Simulation summary

crystal & symmetry & case & method & remark & result \\
\hline
BaPtGa$_2$ (11$\bar{2}$0) & R$\bar{3}$m & 8.6 Å slab & HISS+SOC & - & work function Φ 3.27 eV \\
ScPd$_5$S & P4/mmm & neutral scandium self-interstitial (Sc$_{\mathrm{i}}$), 28-site supercell, all Δμ = 0 relative to the elemental phases & r²SCAN+rVV10+SOC & - & energy of formation -0.49 eV \\
ZrNbW$_4$Cr$_2$N$_4$ & I4mm & - & SevenNet-0 (machine-learned potential) & - & cell volume per atom 11.8 Å3/atom \\
indium orthovanadate-V & - & bromine replacing oxygen (Br$_{\mathrm{O}}$) (2-fold site), site fraction 1/16 & r²SCAN+rVV10 & doubtful: it includes the strain energy of another functional's geometry & substitutional energy 2.98 eV \\
CuZn$_3$Ga (100) & Cmcm & 4.3 Å slab & HSE06 & doubtful: it includes the strain energy of another functional's geometry & specific surface energy 0.77 J m-2 \\
NbIrCu4 & F-43m & neutral Nb-on-Cu antisite, 24-atom cell & r²SCAN+SOC & - & N(E) within ~0.4 eV of E$_F$ 0.478 states/eV per atom \\
Ti$_3$Te & - & (111) thin film, thickness ≈ 7 Å, Zr substituted for the outermost Ti & PBEsol & - & mean nearest-neighbour distance 2.876 angstrom; out-of-plane distance between the outermost atoms 5.493 angstrom; substituent–host NN distance in the slab 2.906 angstrom \\
MoCo$_3$Si$_5$ & I$\bar{4}$m2 & nickel replacing cobalt (Ni$_{\mathrm{Co}}$) (next to 8 Si), site fraction 1/12 & PBEsol & - & N(E) within ~0.4 eV of E$_F$ 0.274 states/eV per atom \\
In2Ga2SnO8 & C2/m & neutral Sn-on-Ga antisite, 39-atom cell, from the pure elements & HSE06 & doubtful: it includes the strain energy of another functional's geometry & energy of formation 1.97 eV \\
CaHf$_4$Zn$_5$ (110) & P4/mmm & 4.7 Å slab & PBEsol & - & work function Φ 3.99 eV \\
Ni3In2Se2 & R-3m & Fe substituting for Ni, 1 in 12 & r2SCAN & - & N(E) within ~0.4 eV of E$_F$ 0.427 states/eV per atom; DOS spin polarization near E$_F$ -11.66 %; total magnetization of the cell 4.946 μ_B; maximum local spin moment 2.753 μ_B \\
NaScIn$_2$Cl$_6$ & R3 & neutral scandium-on-indium antisite defect (Sc$_{\mathrm{In}}$) (site 1 of 2), simulation box of 30 atoms & r²SCAN+rVV10 & doubtful: the cells may be in different spin or electronic states, so their differences needn't come from the stated change & total magnetization of the cell 2 μ_B; maximum local spin moment 0.575 μ_B \\
VFeGa & - & (110) film, about 10 Å thick & PBEsol & - & N(E) within ~0.2 eV of E$_F$ 0.930 states/eV per atom \\
Mo$_2$CrPtN & P4/mmm & neutral chromium-site vacancy (V$_{\mathrm{Cr}}$), 30-site supercell, all Δμ = 0 relative to the elemental phases & PBEsol & - & energy of formation 1.11 eV \\
diantimony trisulfide & P$\bar{1}$ & bromine replacing sulfur (Br$_{\mathrm{S}}$) (site 1 of 6), site fraction 1/24 & HSE06+D3(BJ) & doubtful: a missing or small moment may come from starting with too little spin, or none & substitutional energy 0.65 eV \\
La$_2$InGaO$_6$ & P2$_1$/c & - & B3PW91 & doubtful: it includes the strain energy of another functional's geometry & E$_{mix}$ (ref. LaInO$_3$ and LaGaO$_3$, both Pnma) 13.92 meV per atom \\